Formula	Method	Remark	Binding energy between the layers [meV Å⁻²]	d_interlayer [Å]	Interfacial dipole shift [eV]
MgCl2 on WSi2N4	r²SCAN+rVV10	-	13.6	3.38	-0.00941
InOBr on BiTeI	r²SCAN+rVV10	-	9.33	3.58	0.0126
vertical indium oxybromide/MoSTe heterostructure of monolayers	r²SCAN+rVV10	-	12.7	3.72	0.110
WSi2N4 on Mo0.75W0.25Se2	r²SCAN+rVV10	-	19.1	3.38	-0.153
vertical magnesium iodide/tungsten diselenide heterostructure of monolayers	r²SCAN+rVV10	-	12.4	3.73	-0.0819
vertical PtSeTe/WSi2N4 heterostructure of monolayers	r²SCAN+rVV10	-	16.6	3.60	0.184
vertical hafnium disulfide/hafnium diselenide heterostructure of monolayers	r²SCAN+rVV10	-	13.8	3.37	0.00699
vertical indium monoselenide/tin selenide heterostructure of monolayers	r²SCAN+rVV10	-	16.5	3.36	0.0252
vertical CaFI/gallium selenide heterostructure of monolayers	r²SCAN+rVV10	-	10.4	3.73	-0.0515
vertical PtSeS/palladium diselenide heterostructure of monolayers	r²SCAN+rVV10	-	15.8	3.16	0.200
vertical cadmium chloride/MoSi2N4 heterostructure of monolayers	r²SCAN+rVV10	-	14.2	3.27	0.00638
vertical WSTe/molybdenum diselenide heterostructure of monolayers	r²SCAN+rVV10	-	18.1	3.72	-0.125
BiOBr on PtTeS	r²SCAN+rVV10	-	12.6	3.39	-0.121
vertical BiITe/bismuth oxybromide heterostructure of monolayers	r²SCAN+rVV10	-	10.8	3.58	0.0365
HfS2 on SbI3	r²SCAN+rVV10	-	11.2	3.54	0.0794
vertical indium oxychloride/germanium monosulfide heterostructure of monolayers	r²SCAN+rVV10	-	11.1	3.29	-0.0674
vertical magnesium chloride/molybdenum disulfide heterostructure of monolayers	r²SCAN+rVV10	-	12.2	3.45	-0.0913
SiH on MoSi2N4	r²SCAN+rVV10	-	11.1	2.61	0.0567
vertical magnesium thioaluminate/molybdenum diselenide heterostructure of monolayers	r²SCAN+rVV10	-	14.3	3.68	-0.0774
vertical PtSeTe/Mo0.5W0.5Se2 heterostructure of monolayers	r²SCAN+rVV10	-	15.9	3.66	-0.0759
vertical molybdenum sulfide selenide/PtSeS heterostructure of monolayers	r²SCAN+rVV10	-	16.1	3.34	-0.0377
vertical CaFI/WTeSe heterostructure of monolayers	r²SCAN+rVV10	-	12.7	3.69	-0.0906
vertical MoSi2N4/arsenene heterostructure of monolayers	r²SCAN+rVV10	-	15.2	3.53	-0.166
vertical mercuric iodide/copper tungsten sulfide heterostructure of monolayers	r²SCAN+rVV10	-	9.02	3.43	-0.0192
vertical hafnium nitride chloride/tungsten disulfide heterostructure of monolayers	r²SCAN+rVV10	-	15.3	3.38	-0.0797
HfSe2 on MoTe2	r²SCAN+rVV10	-	15.7	3.65	0.124
vertical phosphorene/tin diselenide heterostructure of monolayers	r²SCAN+rVV10	unreliable, as it has next to no gap	16.2	3.43	-0.107
vertical lanthanum oxybromide/PtSeTe heterostructure of monolayers	r²SCAN+rVV10	-	11.3	3.64	-0.113
vertical WTeSe/HfSeS heterostructure of monolayers	r²SCAN+rVV10	-	15.5	3.41	-0.0467
vertical gallium(II) sulfide/PtTeSe heterostructure of monolayers	r²SCAN+rVV10	-	13.4	3.46	-0.130
vertical MoTeSe/Mo0.25W0.75Te2 heterostructure of monolayers	r²SCAN+rVV10	-	17.5	3.67	0.124
vertical MoSi2N4/molybdenum sulfide selenide heterostructure of monolayers	r²SCAN+rVV10	-	19.2	3.28	-0.153